Simulation summary

According to DFT-r2SCAN, C-site Sn (Sn(C)) in orthorhombic Si2CN4 (silicon carbodiimide nitride) [#41] has a distance between Sn and its nearest neighbor N in the -1 charge state of 1.93 Å, a displacement of Sn from the lattice site in charge state -1 of 0.89 Å, a distance between Sn and its nearest neighbor N in the -2 charge state of 1.98 Å and a displacement of Sn from the lattice site in charge state -2 of 1.39 Å.

At the rev-vdW-DF2 on r2SCAN+rVV10 geometries level, the reaction Si-O + NH3 → Si-NH2 + H-O of one molecule with one Si-O bond in a-Zn2SiO4 (at one 1.65 Å bond picked for a low product, with the attacked Si bonded to 4 O, and the leaving O to 1 Si and 2 Zn at angles of 119° and 123° to the bond) (remark: barely checked against measurements; a learned potential made the glass; other bonds change too; probably about 0.2 eV too low, to judge by coupled cluster on molecules; the search is unsure in glasses with a metal) shows an energy of the transition state with respect to the separated reactants (free molecule and glass) of 1.64 eV.

At the DD-r2SCAN level, O-site S (S(O)) in ordered Hf0.5Zr0.5O2 [#7] (on the O site with 1 Hf + 2 Zr neighbours at a mean 2.11 Å, net spin 0 μB at charge 0 and 1 μB at charge -1, in a metastable form at charge 0) (remark: such values missed their lab check) shows a Franck–Condon shift dFC in charge state 0, from the geometry of charge state -1 of 0.94 eV, a Huang–Rhys factor for lattice relaxation after the charge-state change -1 → 0, evaluated in charge state 0 of 21, an energy of the effective phonon mode at charge 0, 1D configuration coordinate for the 0/-1 transition of 37 meV and an energy of the effective phonon mode at charge -1, 1D configuration coordinate for the 0/-1 transition of 31 meV.

At the DFT-r2SCAN level, Al-site Sc adjacent to Al-site Sc (Sc(Al)–Sc(Al)) in 2H-aluminium nitride (charge 0, atom: Sc with 5 N at 2.04 to 2.88 Å, part of the defect) shows a ground-state Bader charge of Sc of 1.84 e.

According to rev-vdW-DF2, CH2OH adsorbed on Rh(211) precovered with 1.7 hfac per nm² (1.78 nm² cell, hfac: hexafluoroacetylacetonate) (remark: this method missed its lab check on clean surfaces; the layer has a lower arrangement that the search missed; the search may have missed a lower arrangement of the layer) has a formation energy (gas-phase references: CH4, H2O, H2) of 0.42 eV.

At the DLPNO-CCSD(T)/CBS//B3LYP-D4 plus ωB97M-V/SMD solvation level, the aqueous cleavage of the Si-O bond of Si(OH)F2-OH by HF with HCl (3 further explicit waters, etchant at 1 mol/L, its parts already together, associative path) (remark: this method missed its lab check; the change with temperature is unreliable) shows a log10 of the Eyring rate constant per bond (s⁻¹) at 80 °C and 1 M preassociated etchant of 5.0.

At the PBEsol on HSE06 geometries level, O-site Cl adjacent to Zr-site Nb (Cl(O)–Nb(Zr)) in m-zirconium oxide (charge -1, spin 1/2, on the O site with 3 Zr at a mean 2.09 Å, about C1 symmetry, nucleus: O with 3 Zr at 2.12 to 2.18 Å and 1 Nb at 2.20 Å, 2.2 Å from the atom with the most spin) shows an isotropic hyperfine parameter a for ¹⁷O of 0.10 MHz, a uniaxial hyperfine constant b of the oxygen-17 nucleus (A∥ = a + 2b) of -5.07 MHz, an oxygen-17 quadrupole coupling constant (QCC) of -0.81 MHz and a spin density integrated over the atom's Voronoi cell of 0.046 electrons.

According to ωB97M-V//r2SCAN+rVV10, the ligand transfer F* + SiCl(CH3)3 → Cl* + SiF(CH3)3, which hands Cl to a top Ga atom (originally bonded to 5 F) on five-coordinate site of GaF3(01-12) (2.01 nm² cell) (remark: r2SCAN+rVV10 missed its lab check on barriers; a lower path may exist) has an activation barrier relative to the adsorbed state of 0.56 eV, an ETS relative to the separated reactants of -0.66 eV and a reverse activation barrier relative to the adsorbed products of 0.89 eV.

According to HISS, P on Si's site in Si2N2O [Cmc21] (net spin 1 μB at charge 0 and 0 μB at charge -1) (remark: one charge is never the lowest (negative U); it has rearranged away from the named sites; this method missed its lab check) has an acceptor level (-/0) above Ev of 4.48 eV and an acceptor level (-/0) below Ec of 2.95 eV.

According to PBE0-D3(BJ)//ωB97X-D3(BJ), the gas-phase protolysis Cu(hfac)(cod) + HI → Cu(cod)I + Hhfac (Hhfac: hexafluoroacetylacetone (enol), cod: 1,5-cyclooctadiene, hfac: hexafluoroacetylacetonate) (remark: the same calculation in ωB97M-V missed its lab check on activation energies) has an activation enthalpy at 298 K relative to the separated reactants on the singlet surface of 4.5 kJ/mol.

At the LAK on r2SCAN geometries level, an O atom (bonded to 4 In; 2.70 Å from the defect) at an O vacancy (charge 0; the missing O was bonded to 2 In and 2 Zn; nearest metals In at 1.6 Å, Zn at 1.9 Å, In at 2.2 Å, Zn at 2.7 Å and In at 3.8 Å) in amorphous ternary oxide containing indium and zinc in a mole ratio of 5 to 1 (remark: such values missed their lab check; a learned potential made the glass; it may ionize in a larger cell) shows a ¹⁷O C_Q of 2.01 MHz.

According to r2SCAN with HSE06 band edges, B-site Li (Li(B)) in cubic boron monoarsenide [#216] (remark: unreliable, as a larger cell changes the relaxation energy greatly) has a Franck–Condon relaxation energy on hole trapping by the -2 charge state of 0.13 eV and a mean phonon energy ħω for hole capture at q = -2 of 66 meV.